DFT results

We ran PET-OMat-S (machine-learned potential) on AgCuIn (#216) and found that its bulk modulus B is 68 GPa.
We ran PBEsol on RhCuAl2 (P4/mmm) and found that its bulk modulus B is 167 GPa.
We ran PBEsol on LiIrIn2 (#225) and found that its bulk modulus B is 119 GPa.
We ran PET-OMAD-S (machine-learned potential) on Ti2ZrC3 (#139) and found that its bulk modulus B is 236 GPa.
We ran PET-OMat-S (machine-learned potential) on B2 CuPd (Pm-3m) and found that its bulk modulus B is 151 GPa.
When WSiC2 (#160) is calculated with PBEsol, the bulk modulus B is 233 GPa.
We ran PET-OMAD-S (machine-learned potential) on cubic barium stannate (#221) and found that its bulk modulus B is 146 GPa. Experimentally, it has a bulk modulus of 145.87 GPa (ceramic, 298 K, 95% dense, derived from measured E and G).
We ran PET-OMAD-S (machine-learned potential) on AuCu3-type YSn3 (Pm-3m) and found that its bulk modulus B is 60 GPa.
When HfGeO4 (Cmmm) is calculated with PET-OMat-S (machine-learned potential), the bulk modulus B is 206 GPa. Experimentally, HfGeO4 (I41/a) has a bulk modulus of 242 GPa.
We ran PET-OMAD-S (machine-learned potential) on ordered BeSe0.75S0.25 (#215) and found that its bulk modulus B is 79 GPa.
When TaRuCN (P3m1) is calculated with PBEsol, the bulk modulus B is 265 GPa.
We ran PBEsol on hcp cadmium (#194) and found that its bulk modulus B is 58 GPa. As measured, it has a bulk modulus of 46.7 GPa (300 K).
When L12 Pt3Zn (#221) is calculated with PET-OMAD-S (machine-learned potential), the bulk modulus B is 214 GPa.
When Sc3AlN4 (I4/mmm) is calculated with PET-OMAD-S (machine-learned potential), the bulk modulus B is 214 GPa.
We ran PBEsol on rutile germania (#136) (-3.6% equibiaxial strain in (001)) and found that its bulk modulus B is 297 GPa. When unstrained GeO2 (rutile, P42/mnm) is measured, the bulk modulus is 258 GPa (K' fixed at 7).
When rhodium metal (Rh) (#225) (under an applied pressure of 10 GPa) is calculated with PBEsol, the bulk modulus B is 348 GPa. Experiment gives Rh (Fm-3m) at ambient pressure a bulk modulus of 270.4 GPa (300 K).
When SrCd2Sb2 (P-3m1) is calculated with PBEsol, the bulk modulus B is 43 GPa.
We ran r2SCAN on TaTiCo6 (P-6m2) and found that its bulk modulus B is 254 GPa.
When TiCu (#62) is calculated with PET-OMAD-S (machine-learned potential), the bulk modulus B is 130 GPa.
When InSc2N3 (#156) is calculated with PET-OMAD-S (machine-learned potential), the bulk modulus B is 139 GPa.
We ran PET-OMAD-S (machine-learned potential) on Ni2ZrSi2 (#139) and found that its bulk modulus B is 167 GPa.
We ran PBEsol on SrPbW2O8 (#82) and found that its bulk modulus B is 73 GPa.
We ran PET-OMat-S (machine-learned potential) on MoPdSi2 (#123) and found that its bulk modulus B is 170 GPa.
We ran r2SCAN on fluorite-type PtGa2 and found that its bulk modulus B is 133 GPa.